DFT results

| formula | symmetry | system | method | remark | result |
|---|---|---|---|---|---|
| Ir3Ru | P4/mmm, no. 123 | - | DFT-PBEsol | - | mean density of states in a window of roughly ±0.2 eV centred on E_F 0.900 states/eV per atom; average Fermi velocity 6.414 10⁵ m/s; direction-averaged Drude plasma frequency 9.906 eV; bare in-plane plasma frequency ω_p,ab 10.06 eV; ħω_p,c 9.592 eV; direction-averaged ρλ 4.003 10⁻¹⁶ Ω m² |
| ordered Hf1.5Zr0.5Al | P-3m1, no. 164 | on the lattice of Hf3NbAl2 | DFT (r2SCAN) | - | mean density of states in a window of roughly ±0.2 eV centred on E_F 0.827 states/eV per atom; direction-averaged Drude plasma frequency 4.133 eV; bare in-plane plasma frequency ω_p,ab 3.716 eV; ħω_p,c 4.861 eV; direction-averaged ρλ 11.79 10⁻¹⁶ Ω m²; resistivity–mean free path product in the basal plane 13.90 10⁻¹⁶ Ω m² |
| Ba2IrO4 | I4/mmm, no. 139 | -1.5% uniaxial strain along [110] | DFT (LDA) | - | mean density of states in a window of roughly ±0.2 eV centred on E_F 0.489 states/eV per atom; strain energy 2.065 meV atom⁻¹; axial stress under uniaxial loading (tensile positive) -2.929 GPa |
| GeNbSi2C3Sn | Cm, no. 8 | on the lattice of GePbSi2C3Sn | DFT (LDA) | - | mean density of states in a window of roughly ±0.2 eV centred on E_F 0.483 states/eV per atom |
| ZrMoSe3Te | P3m1 | at 1 GPa | BEEF-vdW | - | mean density of states in a window of roughly ±0.2 eV centred on E_F 0.441 states/eV per atom |
| Mo2C | P-3m1, no. 164 | - | DFT (r2SCAN) | - | mean density of states in a window of roughly ±0.2 eV centred on E_F 0.467 states/eV per atom; average Fermi velocity 6.504 10⁵ m/s; direction-averaged Drude plasma frequency 6.610 eV; bare in-plane plasma frequency ω_p,ab 6.076 eV; ħω_p,c 7.568 eV; direction-averaged ρλ 7.844 10⁻¹⁶ Ω m² |
| La6Tl3In | Pmm2, no. 25 | - | vdW-DF-cx | doubtful | mean density of states in a window of roughly ±0.2 eV centred on E_F 1.040 states/eV per atom |
| VTa2NbC4 | Pmmm, no. 47 | - | DFT (r2SCAN) | - | mean density of states in a window of roughly ±0.2 eV centred on E_F 0.399 states/eV per atom |
| Ba2PdGa | R3m, no. 160 | - | hybrid DFT (HSE06) | - | mean density of states in a window of roughly ±0.2 eV centred on E_F 0.931 states/eV per atom; average Fermi velocity 3.344 10⁵ m/s |
| LaLu2In | P4/mmm | - | DFT (r2SCAN) | - | mean density of states in a window of roughly ±0.2 eV centred on E_F 0.862 states/eV per atom; average Fermi velocity 3.545 10⁵ m/s; isotropic shear modulus μ (Hill approximation) 29.09 GPa; polycrystalline Young's modulus (Hill) 71.30 GPa; C11 70.97 GPa; C12 23.52 GPa |
| FeSi | Pm-3m, no. 221 | -1% biaxial strain in the (110) plane | TM | doubtful: the average over energy may be far from the value at the Fermi level itself, and can even change the other way | mean density of states in a window of roughly ±0.2 eV centred on E_F 0.281 states/eV per atom |
| Pt2Ge | P63/mmc, no. 194 | - | r2SCAN+rVV10 | - | mean density of states in a window of roughly ±0.2 eV centred on E_F 0.443 states/eV per atom |
| WC-type RuB | - | +1% biaxial strain in the (10-10) plane | WC | - | mean density of states in a window of roughly ±0.2 eV centred on E_F 0.279 states/eV per atom; average Fermi velocity 6.522 10⁵ m/s |
| CaZr2Ir2 | I4/mmm, no. 139 | - | HISS | - | mean density of states in a window of roughly ±0.2 eV centred on E_F 0.508 states/eV per atom |
| TiRu | Pnma | - | DFT-PBEsol | - | mean density of states in a window of roughly ±0.2 eV centred on E_F 0.725 states/eV per atom |
| cubic perovskite BaMoO3 | - | +1% uniaxial strain along [001], other dimensions held | DFT-PBEsol | - | mean density of states in a window of roughly ±0.2 eV centred on E_F 0.373 states/eV per atom; strain energy 1.052 meV atom⁻¹; axial stress under uniaxial loading (tensile positive) 2.762 GPa |
| C54 TiGe2 | Fddd, no. 70 | - | DFT-PBEsol | - | mean density of states in a window of roughly ±0.2 eV centred on E_F 0.362 states/eV per atom |
| CaN2 | I4/mmm | - | DFT (r2SCAN) | - | mean density of states in a window of roughly ±0.2 eV centred on E_F 0.428 states/eV per atom; average Fermi velocity 5.642 10⁵ m/s; direction-averaged Drude plasma frequency 5.553 eV; bare in-plane plasma frequency ω_p,ab 4.604 eV; ħω_p,c 7.078 eV; direction-averaged ρλ 10.01 10⁻¹⁶ Ω m² |
| B2 CoAl | Pm-3m, no. 221 | +3.6% shear strain between [110] and [001] | DFT (r2SCAN) | - | mean density of states in a window of roughly ±0.2 eV centred on E_F 0.397 states/eV per atom; average Fermi velocity 3.122 10⁵ m/s; strain energy 7.327 meV atom⁻¹; shearing stress 5.864 GPa |
| NbSiP | P4/nmm, no. 129 | - | TPSS | - | mean density of states in a window of roughly ±0.2 eV centred on E_F 0.221 states/eV per atom |
| CrFePt2 | I-4m2, no. 119 | - | TM | - | mean density of states in a window of roughly ±0.2 eV centred on E_F 0.795 states/eV per atom; average Fermi velocity 2.891 10⁵ m/s; spin polarization near the Fermi level -62.86 %; max. atomic spin moment m_s 2.876 μ_B |
| GeSc2STe3 | R3m, no. 160 | +0.5% biaxial strain in the (0001) plane | rVV10 | - | mean density of states in a window of roughly ±0.2 eV centred on E_F 0.275 states/eV per atom; strain energy 0.405 meV atom⁻¹; average in-plane stress (tensile positive) 0.470 GPa |
| Y3Ir2Pd | P4/mmm, no. 123 | - | BLYP | doubtful | mean density of states in a window of roughly ±0.2 eV centred on E_F 0.545 states/eV per atom |
| ScCuSi | P63/mmc, no. 194 | +1.6% biaxial strain in the (0001) plane, other dimensions held | DFT-PBEsol | - | mean density of states in a window of roughly ±0.2 eV centred on E_F 0.477 states/eV per atom; strain energy 8.029 meV atom⁻¹; average in-plane stress (tensile positive) 5.064 GPa |
| InBNAs | R3m | - | DFT (r2SCAN) | - | mean density of states in a window of roughly ±0.2 eV centred on E_F 0.160 states/eV per atom |
| CrCoNi2 | P4/mmm, no. 123 | on the lattice of CrCoPt2 | r2SCAN+SOC | - | mean density of states in a window of roughly ±0.2 eV centred on E_F 1.160 states/eV per atom; max. atomic spin moment m_s 3.328 μ_B; magnitude of the largest atomic orbital magnetic moment 0.079 μ_B |
| Hf4IrAu | P4/mmm, no. 123 | - | DFT (r2SCAN) | - | mean density of states in a window of roughly ±0.2 eV centred on E_F 0.465 states/eV per atom |
| ScZrV2P2 | I4mm, no. 107 | - | AM05 | - | mean density of states in a window of roughly ±0.2 eV centred on E_F 0.415 states/eV per atom |
| ZrIr2Zn | Fm-3m, no. 225 | - | DFT (r2SCAN) | - | mean density of states in a window of roughly ±0.2 eV centred on E_F 0.103 states/eV per atom; direction-averaged Drude plasma frequency 2.089 eV; direction-averaged ρλ 74.91 10⁻¹⁶ Ω m² |
| TaPd | P4/nmm, no. 129 | - | DFT-PBEsol | - | mean density of states in a window of roughly ±0.2 eV centred on E_F 0.550 states/eV per atom; average Fermi velocity 4.489 10⁵ m/s |
| VIr5 | Cmmm, no. 65 | - | DFT (LDA) | - | mean density of states in a window of roughly ±0.2 eV centred on E_F 0.667 states/eV per atom |
| PbTe3 | P4/mmm, no. 123 | on the lattice of SnTe3 | SCAN | doubtful | mean density of states in a window of roughly ±0.2 eV centred on E_F 0.413 states/eV per atom; average Fermi velocity 10.83 10⁵ m/s |